DFT results

- MoRu2Co (P-6m2, No. 187), (11-20)-oriented surface, slab thickness = 8.1 Å: HSE calculated band gap 0.00 eV
- ordered SnS0.2Te0.8 (R-3m, No. 166), (11-20)-oriented surface, slab thickness = 8.8 Å: HSE calculated band gap 0.95 eV